Calculated properties

At the optB88-vdW//rev-vdW-DF2 level, isomerization of the cyclic adsorbate cyclo[CCCHCH(O)CH]* to ring-opened CHCCCHCHO* on Rh(100) (remark: not checked against measurements) shows a reaction energy E_rxn, non-interacting separate adsorbates of -0.62 eV. At the r2SCAN on r2SCAN+rVV10 geometries level, the reaction W-O + H2S → W-SH + H-O of one molecule with one W-O bond in glassy WO3 (single 1.94 Å bond picked for low TS energy, attacked W 5-fold coordinated by O, leaving O 2-fold coordinated by W, bond angle at that O 105°) (remark: the same calculation in r2SCAN+rVV10 missed its lab check on reaction energies; a learned potential made the glass; other bonds change too; its cells are open ones, with large voids; the search is unsure in glasses with a metal; the attacked bond doesn't fully break; counted from a lower form of the glass) shows a product-state energy with the free molecule plus empty glass as the zero of energy (negative = more stable) of -0.50 eV. At the RPBE//r2SCAN+rVV10 level, the reaction I* + H* → HI(g) (recombinative desorption) at neighbouring atoms of two dimers in one row (Ge-I and Sn-H) on otherwise H-saturated Ge(001)(2×1) (2.56 nm² surface cell) (remark: not checked against measurements) shows an energy change of reaction, final state = separated products of 1.47 eV. According to RPBE//rev-vdW-DF2, the reaction ZrCp2Cl2* + Si* → ZrCp2Cl* + SiCl* on Si-terminated ZrSi2(021) (axes c < a < b) (remark: this method puts whole depositions too far uphill) has a reaction energy E_rxn, non-interacting separate adsorbates of -0.36 eV. According to rev-vdW-DF2, the bond-breaking step CH3OH* → CH3* + OH* on the Al/Cu-terminated (101) slab of θ-CuAl2 (remark: not checked against measurements) has a reaction energy E_rxn, non-interacting separate adsorbates of -1.36 eV. At the HSE06-D3(BJ)//r2SCAN+rVV10 level, the etch step (*P)2(*PF)GaF → the surface without it + GaF(g) (GaF leaving; once the site has reacted with 1 F2) on bare GaP(110) (1.25 nm² cell) (remark: not checked against measurements) shows a ΔE_rxn including desorption of the products of 3.22 eV and an E_des(product) of 1.21 eV. At the HSE06-D3(BJ)//r2SCAN+rVV10 level, the etch step (*Ge)2GeBr2 + HF(g) → (*Ge)GeBr2F + *GeH (HF breaking the Ge-Ge back bond; once the site has reacted with 1 Br2) on Br-terminated Ge(111) with one Br per top-layer Ge atom (1.25 nm² surface cell) (remark: not checked against measurements; an adsorbed atom starts beneath the surface; includes the strain of a crowded layer; its electronic state is in doubt; other bonds change too; the path was followed in a higher electronic state) shows a reaction energy from the separated reactants to the product of -0.85 eV. At the RPBE//rev-vdW-DF2 level, dissociation of adsorbed H2O2 into 2 adsorbed OH on Mo(110) at a Cl precoverage of 8.9 nm⁻² (surface cell area 1.12 nm²) (remark: not checked against measurements; an adsorbed state may be short-lived; only a state on top of the layer, and a chemisorbed one may have been missed; the layer rearranges into a higher form than its reference, and a lower one may exist) shows a reaction energy E_rxn, non-interacting separate adsorbates of -3.55 eV.